Simulation summary

## rhombohedral InGa2AlAs4 (R3m, no. 160)
PBE0+D3(BJ) results
calculated smallest direct gap: 1.391 eV